Calculated properties

cesium tetrafluoroaluminate (CsAlF4) in P4/mmm, #123 by r2SCAN0 => net moment 0.0 μB/atom